Computed values

A neutral calcium vacancy in monoclinic CaAlTaO₅ (C2/c) (Ca-rich) was studied in r2SCAN meta-GGA, where its defect formation enthalpy ΔHf equals 10.7 eV.
The (10-10) surface of EuCdSn (P63mc) (ending in half a plane of Eu over CdSn) was studied in r2SCAN meta-GGA, where its atom-projected moment m of the Eu atoms closest to the surface equals 6.93 μB.
Within HSE06 hybrid DFT, magnesium at the yttrium position in yttrium aluminium monoclinic (Y₄Al₂O₉) (site 4e at 0.41 0.63 0.06) is found to have a (1+/1−) transition level above the valence band of 1.04 eV and a (1+/1−) transition level below the conduction band of 5.09 eV.
The (001) surface of BaSeO3 (P21/m) (ending in O over Se, from the bulk band edges) was studied in HSE06 hybrid DFT, where its E_vac − E_CBM equals 1.0 eV.
Within HSE06 hybrid DFT, an oxygen self-interstitial in monoclinic Ba₅SrO₆ (C2/m) (remark: further charges may be stable) is found to have a (0/2−) transition level above the valence band of 2.27 eV and a (0/2−) transition level below the conduction band of 1.21 eV.
A (1 0 1) slab of tetragonal BaLa₂PdO₅ (P4/mbm) (terminated by La over 2 O, from the bulk band edges) was studied in r2SCAN meta-GGA, where its ionization potential (IP) equals 3.8 eV.
Within r2SCAN+rVV10, a (1 0 0) slab of monoclinic In₄Se₃S₂ (C2/m) (terminated by In over Se) is found to have an isotropic surface stress f (tensile positive) of 0.2 N/m.
Within r2SCAN meta-GGA, dilute zirconium at the cobalt position in orthorhombic Co₂N (Pnnm) is found to have an enthalpy of solution at saturation of 2.25 eV and a volume change ΔV of 12.0 Å³ per solute atom.
Within r2SCAN+rVV10, a self-trapped hole in orthorhombic Cu₂CdSiTe₂Se₂ (Fmm2) (remark: no self-trapped carrier was found) is found to have a polaron self-trapping energy of 0.00 eV.
Al on Mg's site in Mg2Sn2As3P (C2) (in the growth that favours it most) was studied in r2SCAN+rVV10 with HSE06 band edges, where its defect formation energy E^f for a mid-gap Fermi level equals 0.34 eV.
Within r2SCAN meta-GGA, tetragonal LaNi₂Si₂ (I4/mmm) is found to have a formation energy from the elements of -0.8 eV/atom.
Within r2SCAN+rVV10, a (0 0 1) slab of triclinic C₁₂H₈Cl₂CoN₄S₂ (P-1) (terminated by Cl over Cl, H and C) is found to have an isotropic surface stress f (tensile positive) of 0.0 N/m.